{"compound": "amorphous InGaZnO4 (a-InGaZnO4)", "system": "Zn atom (bonded to 5 O at 1.96 to 2.31 Å), defect-free, quenched sample 1", "method": "DFT-r2SCAN", "remark": "such values missed their lab check; a learned potential made the glass", "⁶⁷Zn C_Q [MHz]": -22.7, "EFG asymmetry parameter η": 0.28}